Simulation summary

[r2SCAN] Ta3C4 (Immm), on the lattice of Ta3B4 (remark: doubtful: a control may not isolate what it is meant to, or may not be quite as described): nearest-neighbor distance averaged over all atoms = 1.931 Å, average distance from the C site to its first coordination shell = 2.083 Å
[MACE-MPA-0 (machine-learned potential)] tetragonal GaPtSc2 (P4/mmm): volume per atom = 18.5 Å³ per atom
[r2SCAN] LiTi3O6 (Cm): formation energy = -3.20 eV/atom
[PBEsol] tetragonal HfCo2Si2 (I4/mmm) (remark: doubtful: the average over energy may be far from the value at the Fermi level itself, and can even change the other way): density of states N(E) averaged over approximately EF ± 0.2 eV = 0.509 states/eV per atom
[LDA] B2 AlRh (Pm-3m), (001) in-plane biaxial strain of -0.75%: density of states N(E) averaged over approximately EF ± 0.2 eV = 0.315 states/eV per atom, average vF = 5.217 10⁵ m/s
[GLLB-SC] trigonal ordered PbCd3S3.5Se0.5 (P3m1): hole effective mass mh* harmonically averaged over directions = 0.498 m0
[PBEsol] Mn2FePtNi8 (Cm), +1.6% biaxial strain in the (100) plane: volume per atom = 11.5 Å³ per atom
[r2SCAN] tetragonal Ga2Fe5Si (I4/mmm), (001) in-plane biaxial strain of +1.5%: total magnetic moment per atom = 1.25 Bohr magnetons per atom
[PBEsol] tetragonal Ta3B2 (P4/mbm), (110) in-plane biaxial strain of -4.5%: volume per atom = 11.7 Å³ per atom
[HSE06] SiGe4 (R-3m): volume per atom = 22.3 Å³ per atom
[PBEsol] rhombohedral Pr2SeH4 (R-3m): density ρ = 6.507 g cm⁻³, nearest-neighbor distance averaged over all atoms = 2.362 Å, unit-cell parameter a = 3.862 Å, lattice parameter c = 21.63 Å, average distance from the Pr site to its 7 nearest neighbors = 2.332 Å
[r2SCAN] trigonal InScSe2 (P-3m1): bulk modulus K = 44 GPa